Crystal	Case	Functional	ΔE_mix vs. isostructural 2D SiP and 2D SiAs [meV atom⁻¹]
Si6As5P	nanosheet	DFT-PBEsol	3.175